Simulation summary

We ran r2SCAN+rVV10 on near-interfacial V_O in an amorphous Al₂O₃/InGa₃Zn₂O₈ bilayer, both layers amorphous (0.8 Å into the amorphous InGa3Zn2O8 from interface 2, total charge 0, reaction: the O vacancy + H2 → 2 H on its cations) (remark: one path at one site in one model; not checked against measurements) and found that its energy of the transition state relative to the neutral site alone and H2 in the gas is 0.73 eV and its energy of the final state relative to the neutral site alone and H2 in the gas is -0.63 eV.